According to r2SCAN, a Nb–N defect pair (Nb(Hf)–N(i)) in monoclinic hafnia (charge 0, on the O site with 3 Hf at 2.04 to 2.14 Å) has an atoms-in-molecules (AIM) charge of one oxygen atom 1.0 Å from the defect's center of -0.80 e, an O QTAIM charge (single atom, 2.2 Å from the defect centre, lower-valued of 2 site types there) of -1.33 e, an O QTAIM charge (single atom, 2.2 Å from the defect centre, higher-valued of 2 site types there) of -1.23 e, an atoms-in-molecules (AIM) charge of one hafnium atom 2.5 Å from the defect's center of 2.62 e, an atoms-in-molecules (AIM) charge of one oxygen atom 2.6 Å from the defect's center of -1.26 e and an atoms-in-molecules (AIM) charge of one oxygen atom 2.7 Å from the defect's center of -1.32 e.

According to r²SCAN on r²SCAN+rVV10 geometries, an O atom (bonded to C, and to Al of the surface; O-C 1.17 Å, O-surface Al 2.05 Å; one of 2 alike) of intact adsorbed dicobalt hexacarbonyl tert-butylacetylene on bare α-Al2O3(0001) (coverage 0.73 per nm²) (remark: a bond of the surface opens; less sure, as electrons probably drifted into a level that the hole pulls down) has an O Bader charge (core-hole state, incl. hole charge) of -0.78 e and a Bader electron gain ΔN of the adsorbate in response to core ionization (overestimates the transferred charge) of 0.16.

At the r²SCAN on r²SCAN+rVV10 geometries level, a surface O atom (bonded to H and Zr, and to Ta of the adsorbate; 0.8 Å above the adsorbate-free surface's top heavy atom) beside intact adsorbed Ta(NMe2)5 on hydroxylated monoclinic ZrO2(-111), with 4.5 bridging OH per nm² (coverage 0.75 per nm²) (remark: at best metastable, as a reacted form is lower; a bond of the surface opens) shows a Bader atomic charge q(O) in the electronic ground state of -1.32 e and an O Bader charge (core-hole state, incl. hole charge) of -0.87 e.